At the transition-state theory on HSE06-D3(BJ)//r2SCAN+rVV10 level, bis(tert-butylimido)bis(dimethylamido)molybdenum adsorbed on a full inhibitor layer of butylphosphonic acid (bound by BuPO3H2 + OH* → PC4H10O3* + H2O; 5.4 per nm²) on amorphous Al₂O₃ with 7.2 OH/nm² (1.11 nm² cell, gas at 10 Pa) (remark: not checked against measurements; crowded by its periodic images; one patch of a glass that a learned potential made; the reference layer relaxed to a lower form; the slab has a lower form; with estimated vibrations) shows a log10 θ_mol,eq (fractional, non-reactive) at 250 °C of -9.0.

At the r2SCAN ΔSCF on r2SCAN+rVV10 geometries level, an N atom (bonded to 2 N, and to Ru of the surface) of intact adsorbed benzotriazole on bare RuAl(110) (coverage 1.00 per nm²) (remark: its lab check passed, but had no case like this) shows an EB(N 1s) (EF = 0, calibrated to one experimental line) of 399.55 eV.